Calculated properties

Formula; Space group; Case; Functional; Remark; Result
acetic acid adsorbed on Si(111), with one F on each top Si atom; -; coverage 0.87 per nm², intact; r2SCAN+rVV10; an idealized termination; "E_def(surface) 0.29 eV; molecular deformation energy on adsorption 0.05 eV; ΔE_int of the deformed adsorbate and slab -0.96 eV; ΔE_c,nl on adsorption (nonlocal dispersion term) -0.26 eV"
HNMe2 adsorbed on Ge(111), with one Cl on each top Ge atom; -; coverage 0.80 per nm², intact; r2SCAN+rVV10; the gap nearly closes, so it's sensitive to the cell and method; "Bader charge on the adsorbate (net, positive for electron loss) 0.00 e; vacuum-level change caused by the adsorbate 0.16 eV"
cubic CoTi; Pm-3m; C hopping between interstitial positions, under 1 bar each of CH4 and H2, as if the solution stayed dilute and no compound formed; r2SCAN + harmonic transition-state theory; "not checked against measurements; run without spin, though r2SCAN and PBEsol would make the crystal ferromagnetic; the whole cell distorts at a saddle, so it may depend much on the cell's size; reaching this path from the most stable site may cost more; beyond the dilute limit, so only a formal value"; "base-10 logarithm of the permeability in atoms per meter per second at 100 °C 16.0; base-10 logarithm of the permeability in atoms per meter per second at 400 °C 21.7; base-10 logarithm of the permeability in atoms per meter per second at 800 °C 24.6"
α-cristobalite SiO2(101) surface with 4.9 single silanol groups per nm²; -; "band of the C-C stretch of CH bonded to two C and Hf (the higher in wavenumber of 2 such; 2 modes per cell) at the reacting site before the step O-Hf(C5H5)(NMe2)(OH)* + H2O → O-Hf(C5H5)(OH)2* + HNMe2 (earlier: HfCp(NMe2)3 binds at O-H and loses NMe2 as HNMe2, then H2O replaces the grafted group's NMe2 with OH, releasing HNMe2), 1.6 nm² cell"; rev-vdW-DF2; not checked against measurements; infrared intensity per cell for polarization perpendicular to the surface 0.0 km/mol
gas-phase dissociative electron attachment e⁻ + AsH(NEt2)2 → As(NEt2)2⁻ + H; -; -; ωB97M-V//ωB97X-D3(BJ); not checked against measurements; thermochemical threshold E_th(0 K) 1.93 eV
TiAlN2; I41/amd; S trapped at a vacancy of N, S next to 3 Al and 3 Ti and 2 N; RPBE on rescaled r2SCAN geometries; "not checked against measurements; the small cell strains the interstitial, raising its energy"; "ZPE-uncorrected E_bind(S_i–vacancy) with attraction taken as positive 5.67 eV; vacancy trap binding energy for the sulfur interstitial (attraction positive, r2SCAN ZPVE included) 5.67 eV"
clean Mo(110) surface after addition of 4.8 Br/nm²; -; recoil ejection of MoBr from the surface, kick along the outward normal to the group MoBr as a whole with ligands that it shared with its neighbours, which has 10 Mo-Mo and 2 Br-Mo bonds to the surface and whose Mo lies 2.13 Å below the highest atom, 0.84 nm² cell at 0 K, one trajectory after a recoil of 9.63 eV; r2SCAN molecular dynamics; -; "Δz(MoBr, t = 16.52 fs) 0.520 Å; Δz(MoBr, t = 34.82 fs) 1.05 Å; Δz(MoBr, t = 55.21 fs) 1.57 Å; Δz(MoBr, t = 74.14 fs) 2.00 Å; Δz(MoBr, t = 103.08 fs) 2.56 Å; Δz(MoBr, t = 132.84 fs) 3.04 Å"
wurtzite Al0.67Sc0.33N(0001) capacitor with short-circuited Mo(110) electrodes; -; 8 cation planes thick, ordered alloy with zigzag chains of the rarer cation, bcc Mo strained to fit the film, abrupt single-domain model, with Ta in place of the metal of the electrode's first plane at its top interface, at the bottom electrode; TASK on r2SCAN+rVV10 geometries; "the same calculation in r2SCAN+rVV10 missed its lab check; includes any change in the interface's bonding"; change in electron Schottky barrier height on polarization reversal (P away from minus toward the electrode) -0.44 eV
SiHCl3(ad) → SiHCl2(ad) + Cl(ad) on Co/Si-terminated CoSi(100) precovered with 20.5 × 10¹⁴ Co atoms/cm²; -; 1.17 nm² cell; optB88-vdW//rev-vdW-DF2; "the same calculation in rev-vdW-DF2 missed its lab check on clean surfaces' barriers; it may split as it lands; further bonds break past the saddle"; reaction barrier measured from the adsorbed reactant 0.24 eV
polar orthorhombic (Pca21) HfO2 with La on 6.25% of the cation sites and compensating vacancies on 1.56% of the O sites; -; (001) film at -3% biaxial strain, one quasi-random Hf30La2O63 cell, uniform polarization reversal with oxygen crossing the cation planes, through Pbcm; DFT-r2SCAN; "the same calculation in r2SCAN+rVV10 missed its lab check; real films switch at far lower fields"; "intrinsic E_c from the steepest slope of the path (forward) 20.6 MV/cm; intrinsic coercive field from the maximum slope of the switching path, backward 20.5 MV/cm"
the gas-phase ligand exchange Ni(acac)2 + SiCl4 → Ni(acac)Cl + SiCl3OC(CH3)(CHC(CH3)(O)); -; acac: acetylacetonate; ωB97X-D3(BJ); a ground state's spin is unsure; "length of the first reactant's nickel–oxygen bond undergoing reaction 1.93 Å; Mayer bond order in reactant 1 of the Ni–O bond involved in the reaction 1.03; Hirshfeld stockholder charge of the first reactant's nickel atom 0.42 e"
amorphous multicomponent oxide with In, Ga and Zn cations in a mole ratio of 3:2:1; -; O atom (bonded to 1 In and 2 Ga at 1.84 to 2.23 Å), defect-free, quenched sample 4; r2SCAN with semicore states; "such values missed their lab check; a learned potential made the glass"; ¹⁷O quadrupolar coupling constant C_Q 4.13 MHz